Computed values

Hf7SiO16 in P1
functional: r2SCAN
ρ: 9.46 g/cc
decomposition energy (negative if stable): 96 meV atom⁻¹
cohesive energy E$_{c}$: 7.56 eV/atom

S$_{2}$Sc$_{4}$Sn in Cmcm, no. 63
functional: r2SCAN+rVV10
ρ: 4.23 g/cc
decomposition energy (negative if stable): 23 meV atom⁻¹
cohesive energy E$_{c}$: 5.30 eV/atom
electronic DOS g(E$_{F}$): 0.61 per eV per atom

ScTiN2 in C2/m
functional: r2SCAN
ρ: 4.86 g/cc
decomposition energy (negative if stable): 14 meV atom⁻¹
cohesive energy E$_{c}$: 6.62 eV/atom
electronic DOS g(E$_{F}$): 0.27 per eV per atom

GdKSe$_{4}$ in P4/nbm, no. 125
functional: r2SCAN
ρ: 5.17 g/cc
decomposition energy (negative if stable): 4 meV atom⁻¹
cohesive energy E$_{c}$: 3.84 eV/atom